With ωB97X-D3(BJ), we obtain for the reactant-complex minimum on the gas-phase potential energy surface for the protolysis PtF₆ + CH₃CH(CH₃)OH → Pt(CH₃CH(CH₃)O)F₅ + HF (triplet spin state) a distance between the H and F atoms that become bonded in the reaction of 1.19 Å and a H-F Mayer bond order (bond formed by the reaction) of 0.44.